DFT results

1. Ni$_{0.5}$Zn$_{0.5}$Pt (P4/mmm, no. 123), random-alloy phase: r²SCAN enthalpy of formation -0.37 eV atom⁻¹